Calculated properties

Br(O) in t-HfO2 was studied in r2SCAN (remark: this charge state isn't settled), where its closest bromine–oxygen distance, charge state +7 equals 1.74 angstrom and its distance of the Br atom from the lattice site, charge +7 equals 0.34 angstrom.